Calculated properties

[DFT (r²SCAN)] Sr₂Cu₃O₅ (space group Cmmm, No. 65), start: r²SCAN: r²SCAN bandgap before the G₀W₀ correction = 0.53 eV
[DFT (r²SCAN)] CrVO₃ (space group R3c, No. 161), start: r²SCAN: r²SCAN bandgap before the G₀W₀ correction = 0.90 eV
[DFT (r²SCAN)] BaMnTeO6 (space group P312), start: r²SCAN: r²SCAN bandgap before the G₀W₀ correction = 2.76 eV
[DFT (r²SCAN)] Na₄CuO₃ (space group Cc, No. 9), start: r²SCAN: r²SCAN bandgap before the G₀W₀ correction = 1.02 eV